crystal	symmetry	system	functional	remark	isotropic hyperfine parameter a for ²⁷Al [MHz]	axial part b of the aluminum-27 hyperfine interaction (A∥ = A_iso + 2b) [MHz]
wurtzite AlN	No. 186	vacancy-vacancy pair (V_{Al}–V_{N}), charge +1, spin 1/2, about C1 symmetry, nucleus: Al with 4 N at 1.88 to 1.90 Å, 4.62 Å from the atom with the most spin	DD-PBE0 on HSE06 geometries	the isotropic part lacks core polarization	5.41	1.03
alpha-Al₂O₃	No. 167	Cr on the Al site, charge 0, spin 3/2, about C3 symmetry, nucleus: Al with 6 O at 1.84 to 1.98 Å, 3.26 Å from the atom with the most spin, mean of 3 alike	PBEsol on HSE06 geometries	the isotropic part lacks core polarization	4.03	0.71